Computed values

Within DFT-PBEsol, orthorhombic SrCaIr4Ge4 (Cmmm) (ε_biax = +1.5% in the (001) plane, all other strains zero) (remark: without LO-TO splitting) is found to have a top optical phonon of 253 cm-1.
Within PET-MAD-S 1.6 (machine-learned potential), monoclinic Cd2Hg2ZnSe5 (Cm) (using the Cd2Hg2ZnS5 cell parameters) (remark: without LO-TO splitting) is found to have a top optical phonon of 260 cm-1.
CdI2-type PdTe2 (uniaxially strained by +1% along [11-20]) was studied in rev-vdW-DF2 (remark: without LO-TO splitting), where its top optical phonon equals 178 cm-1.
tetragonal AgAlSe2 (P42/m) was studied in PET-OMAD-S (machine-learned potential) (remark: without LO-TO splitting), where its top optical phonon equals 420 cm-1.